formula & symmetry & case & measured & theory & remark & calculated band gap [eV] \\
\hline
AlGa₃Se₄F₄ & P3m1 & on the lattice of AlGa3S4F4 & - & DD-RSH-CAM & - & 4.80 \\
LaPt2CuSi2 & P-3m1 & on the lattice of LaPt2PdSi2 & - & AM05 & - & 0.00 \\
PdPt₂Te₃Se₃ & R3 & - & - & HSE & - & 0.00 \\
4H-SiC & P63mc & - & band gap = 3.2 eV (4H, indirect) & r2SCAN0 & - & 4.12 \\
Cu₂InN & R3̄m & - & - & HSE & - & 0.00 \\
monoclinic HfO₂ & - & -2% biaxial strain in the (010) plane & unstrained HfO2 (monoclinic, P21/c): band gap = 5.8 eV & DD-PBE0 & - & 6.06 \\
ZnHgTe₂ & P3m1 & - & - & HSE & - & 0.69 \\
Hf₂TiS₂Se₄ & P3m1 & -4.5% biaxial strain in the (0001) plane, other dimensions held & - & GGA-PBEsol & - & 0.00 \\
ZnAu & P-3m1 & 3 + 3 superlattice & ZnAu (CsCl type, Pm-3m): band gap = 0 eV (a metal, no gap) & optB88-vdW & - & 0.00 \\
SrMg₅ & F4̄3m & - & - & LDA & - & 0.00 \\
Cd₃STe₂ & Cm & - & - & r²SCAN & - & 0.58 \\
hexagonal GeSb₄Te₇ & - & +1.5% uniaxial strain along [11-20] & GeSb4Te7 (amorphous): optical gap = 0.5 eV (film, optical transmission) & B1WC & doubtful & 0.70 \\
MgHgS₂ & R3̄m & - & - & r2SCAN+D3(BJ) & - & 1.88 \\
Cd₃Sn₂Te₅ & C2/m & - & - & GGA-PBEsol & - & 0.00 \\
HfZr₃C & Pm3̄m & - & - & HSE & - & 0.00 \\
Ca₂AuSb & P4/mmm & - & - & AM05 & - & 0.00 \\
Sc₂NiAl & P4/mmm & - & - & GGA-PBEsol & - & 0.00 \\
CuAl₄InO₈ & R3m & - & - & r²SCAN & - & 0.82 \\
CoCuAg₈ & Cmmm & - & - & PBEsol+DMFT & not the ground state & 0.00 \\
LaAsO₄ & I4₁/amd & - & - & PBEsol0 & - & 6.75 \\
HfSiO₄ & I4₁/amd & - & HfSiO4 (amorphous): band gap = 6.0 eV & HSE & - & 7.24 \\
FeIn₂ & Fmmm & on the lattice of FeSn2 & - & vdW-DF-cx & - & 0.00 \\
NaAlSe₂ & C2 & +2.4% uniaxial strain along [010] & - & LDA & - & 2.45 \\
NbWAu₂ & Pmmm & - & - & SCAN & - & 0.00 \\
Pb₃W₂N₆ & I4/mmm & - & - & GGA-PBEsol & - & 0.00 \\
MgGaAlO₄ & R3m & - & - & r2SCAN+rVV10 & - & 3.78 \\
InGaAl2P4 & Cm & - & - & LDA & - & 1.42 \\
TiZn₂Sb & I4̄m2 & - & - & HSE & - & 0.00 \\
Ga₂AlP₃ & I4̄m2 & +1.5% biaxial strain in the (001) plane, other dimensions held & - & DSH & - & 2.29 \\
C54 TiGe₂ & - & -1.5% uniaxial strain along [001] & unstrained TiGe2 (Fddd): band gap = 0 eV (metallic, no gap) & HSE03 & - & 0.00 \\
InScCu2 & Immm & - & - & HSE & - & 0.00 \\
Ti₄GeSiC₂ & P6̄m2 & - & - & PBEsol+DMFT & - & 0.00 \\